DFT results

crystal; symmetry; system; functional; work function [eV]
(101) Au2SiTe4 surface; I-42m, #121; d_slab = 10.4 Å; r2SCAN; 5.08
La5In3; I4/mcm; (101) surface, 13.8 Å film; PBEsol; 3.25
MoGe2; P6222; (0001) surface, 13.5 Å film; PBEsol; 4.36
CaMgPd; -; (100) film, about 14 Å thick, with Cd for the outermost Mg; SG4; 3.79
(010) cobalt phosphosulfide surface; Pmn21, #31; d_slab = 13.1 Å; r2SCAN; 5.19
(001) VYGe surface; P4/nmm, #129; d_slab = 7.6 Å; r2SCAN; 2.44
GaZr2Y; -; slab model of the (110) surface, slab thickness of about 8 Å, indexed in the ordered cell, Zr atoms nearest the surface replaced with Ta; MS-PBEl; 3.29
MgY2; Cmcm; (001) surface, 5.4 Å film; HSE06; 3.24
(0001) Mo3Ti4 surface; R-3m, #166; d_slab = 12.8 Å; HSE06; 4.00
(100) PdTa3 surface; Cmmm, #65; d_slab = 10.3 Å; r2SCAN+SOC; 4.02
(001) MoTa3 surface; P21/m, #11; d_slab = 11.0 Å; rev-vdW-DF2; 4.25
(010) Ga2CaSr2Ge2 surface; Immm, #71; d_slab = 11.6 Å; HSE06; 3.41